First-principles data

DFT-HSE06 predicts that alpha-Pt₂Si (sheared by +5.4% between the [110] and [001] axes) has a density of states within about 0.2 eV of the Fermi level of 0.204 states/eV per atom, a mean Fermi velocity of 12.45 10⁵ m/s, an energy relative to the unstrained cell of 9.906 meV/atom and a shear stress of 3.801 GPa.
BLYP predicts that BaPtZn₂Ga in I4mm has a density of states within about 0.2 eV of the Fermi level of 0.597 states/eV per atom.
DFT-r2SCAN gives RbK₂LaBr₆ in R3 a static dielectric constant of 5.
DFT-PBEsol predicts that SnGeSe₃ in R3̄ has a volume of 24 Å³ per atom.
r2SCAN+SOC gives CsRb3Br8 in Cm (remark: doubtful) a mean electron effective mass of 0.99 electron masses.
HSE06+D3 gives TiSeHI in R3m a volume of 18 Å³ per atom.
DFT-r2SCAN gives Sr₅CdO₆ in C2/m a static dielectric constant of 21.
r2SCAN+D3(BJ)-ATM gives BaPBiO₆ in P312 a static dielectric constant of 12.
DFT-PBEsol gives TiVTa₂C₄ in P2/m a volume of 10 Å³ per atom.
DFT-PBEsol gives LiBeBi in P6₃mc a hole mass (harmonic mean over directions) of 0.147 m_e, a shear modulus (Hill average) of 39.83 GPa, a Young's modulus (Hill average) of 94.90 GPa, an elastic constant C11 of 110.7 GPa and an elastic constant C12 of 30.36 GPa.
HISS predicts that Ga₂Te₃ in I4₁md ((001) plane strained biaxially by +0.75%) has a calculated smallest direct gap of 2.123 eV.
DFT-HSE06 predicts that Ba2CrNbS4O2 in I4/mmm (remark: not the ground state) has a volume of 19 Å³ per atom.